First-principles data

[PBEsol] cubic CaCu4Sb12 (No. 204): lowest Γ-point phonon frequency excluding acoustic modes (imaginary reported as negative) = 12.73 cm-1